PdCo5 (Cmmm, #65)
functional: r²SCAN
E_f: 0.05 eV atom⁻¹

Nb2PmCs3O8 (P-3m1, #164)
functional: r²SCAN
E_f: -2.81 eV atom⁻¹

WCrFe (Imma)
functional: r²SCAN
E_f: 0.23 eV atom⁻¹

Cu4O10Se3 (P-1, #2)
functional: r²SCAN
E_f: -0.79 eV atom⁻¹

GaBiK2I6 (R3, #146)
functional: r2SCAN+rVV10
E_f: -0.92 eV atom⁻¹

ZnPdRhV (P4mm, #99)
functional: r²SCAN
E_f: -0.45 eV atom⁻¹

C6H7BrO3 (P2_12_12_1, #19)
functional: r2SCAN+rVV10
E_f: -0.29 eV atom⁻¹

C15H14BrCuN3O2 (P-1, #2)
functional: r2SCAN+rVV10
E_f: -0.16 eV atom⁻¹

AgNi2Sc3 (P4/mmm, #123)
functional: r²SCAN
E_f: -0.40 eV atom⁻¹

PuNiCuO6 (P4_2nm, #102)
functional: r2SCAN+U
E_f: -1.64 eV atom⁻¹

InCrF3 (P-1)
functional: r2SCAN+U+rVV10
E_f: -2.28 eV atom⁻¹

Ni10YCa (Pmmm, #47)
functional: r²SCAN
E_f: -0.19 eV atom⁻¹

Au8Pt4Ba (I4/mmm, #139)
functional: r²SCAN
E_f: -0.24 eV atom⁻¹

RbLiCoCl4 (P21/m)
functional: r2SCAN+U+rVV10
E_f: -1.66 eV atom⁻¹

Ga3CuV12 (Pmmm, #47)
functional: r²SCAN
E_f: -0.17 eV atom⁻¹

AlIn3Ba (I4mm, #107)
functional: r²SCAN
E_f: -0.45 eV atom⁻¹

Y3GeSe2 (P-3m1, #164)
functional: r²SCAN
E_f: -1.77 eV atom⁻¹

AuCuNi2 (I-4m2, #119)
functional: r²SCAN
E_f: 0.08 eV atom⁻¹

KGaF4 (Cmcm)
functional: r²SCAN
E_f: -3.03 eV atom⁻¹

Y2Ni4CuAs3 (P-4m2)
functional: r²SCAN
E_f: -0.79 eV atom⁻¹

ZrPdZn2 (Cmcm)
functional: r²SCAN
E_f: -0.47 eV atom⁻¹

LiBaHoS3 (Cmcm)
functional: r²SCAN
E_f: -2.26 eV atom⁻¹

Na3AlS3O12 (R-3, #148)
functional: r²SCAN
E_f: -2.00 eV atom⁻¹

Cs2Rb2CdP2 (R-3m)
functional: r2SCAN+rVV10
E_f: -0.44 eV atom⁻¹

HfTl2Se3 (P2_1/m, #11)
functional: r2SCAN+rVV10
E_f: -1.03 eV atom⁻¹

Ag2Mg9La (I4_1/amd, #141)
functional: r²SCAN
E_f: -0.15 eV atom⁻¹

V3Cr3Li4O12 (P-1, #2)
functional: r2SCAN+U
E_f: -2.40 eV atom⁻¹

Cu5Pt3 (C2/m, #12)
functional: r²SCAN
E_f: -0.15 eV atom⁻¹

LaMnN3 (P-1)
functional: r²SCAN
E_f: -0.87 eV atom⁻¹

NpFeTlO6 (P-31c, #163)
functional: r²SCAN
E_f: -1.95 eV atom⁻¹

Ga4PtSr (Cmcm, #63)
functional: r²SCAN
E_f: -0.59 eV atom⁻¹

Sr3Ni2Rh7 (R-3m)
functional: r²SCAN
E_f: -0.18 eV atom⁻¹